Simulation summary

Crystal	System	Method	Result
gaseous Se(SiH3)Cl⁻	doublet, anion of: chloro(silyl)selenium	ωB97X-D3(BJ)	Se-Si distance 2.226 Å; Se-Cl distance 2.811 Å; Cl-Se-Si angle 73 degrees
gaseous Se(SiH3)Cl	-	PBE0-D3(BJ)	Se-Si distance (centre to ligand) 2.283 Å; Se-Cl distance (centre to ligand) 2.173 Å; intrinsic atomic orbital charge on the central Se 0.02 e; Bader charge on the central Se -0.30 e
gaseous Se(SiH3)	name: (silyl)selenium	ωB97X-D3(BJ)	Se-Si distance 2.260 Å